First-principles data

diffusion of the pair of substitutional Fe and a vacancy on Ti sites along the Σ13 (510)[001] symmetric tilt grain boundary in rock-salt TiN / PBEsol (remark: not checked against measurements) / point-defect segregation energy from bulk TiN (negative if exothermic) -1.02 eV